Simulation summary

RPBE predicts that H diffusing along the Σ7 (321) grain boundary with symmetric tilt about [-111] in face-centred cubic Ir (remark: the same calculation in r2SCAN missed its lab check) has a migration barrier of the interstitial H (along [-111]) of 0.21 eV and a migration barrier of the interstitial H (along [1-45]) of 0.38 eV.

RPBE predicts that H diffusion along the Rh(111)/β-Si3N4(0001) coincidence interface (25:3 coincidence cell, rotation angle 30°, Si3N4 strained by 2% and 2%) (remark: the same calculation in r2SCAN missed its lab check; an idealized interface) has a migration barrier of the interstitial H (along [-101]) of 0.77 eV and a migration barrier of the interstitial H (along [1-21]) of 0.77 eV.

RPBE predicts that H diffusion along the coincidence interface of Mo(110) with TiN(001) (matched at 12:10 surface cells, rotated by 26.2°, TiN strained by -1.9% and -4.1%) (remark: the same calculation in r2SCAN missed its lab check; an idealized interface) has a migration barrier of the interstitial H (along [-111]) of 0.51 eV and a migration barrier of the interstitial H (along [1-12]) of 0.51 eV.